DFT results

LiGaSSe (#156), -1% (0001) biaxial strain | DFT-LDA | cell volume per atom: 20 Å^3/atom
Mo3ReS6Se2 (#156), +3% (0001) biaxial strain | GFN1-xTB (tight binding) (remark: doubtful: it relaxed to a cell whose proportions differ from the given one's by over 8%) | cell volume per atom: 19 Å^3/atom
Li2TaNbO6 (#148), +3% strain applied along the [11-20] axis | DFT (PBEsol) | cell volume per atom: 11 Å^3/atom
Y3InN4 (#65) | DFT (PBEsol) | cell volume per atom: 14 Å^3/atom
Mg3Ag13 (P4mm) | EAM (force field) | cell volume per atom: 18 Å^3/atom
AgNbP2 (#166) | PET-MAD-S 1.6 (machine-learned potential) (remark: doubtful: it relaxed to a cell whose proportions differ from the given one's by over 8%) | cell volume per atom: 18 Å^3/atom
GaVC2 (#156), +3% strain applied along the [0001] axis | SevenNet-l3i5 (machine-learned potential) | cell volume per atom: 12 Å^3/atom
TaMoCo6 (#123) | EAM (force field) | cell volume per atom: 12 Å^3/atom
cubic perovskite potassium lead tribromide (#221) | r2SCAN meta-GGA | cell volume per atom: 41 Å^3/atom
ZrTi2NbN4 (#65) | DFT (PBEsol) | cell volume per atom: 10 Å^3/atom
Pb2TiSnO6 (P4/mmm) | DFT (PBE) | cell volume per atom: 13 Å^3/atom
Sn2PbSeTe2 (#156) | PET-OMat-S (machine-learned potential) | cell volume per atom: 32 Å^3/atom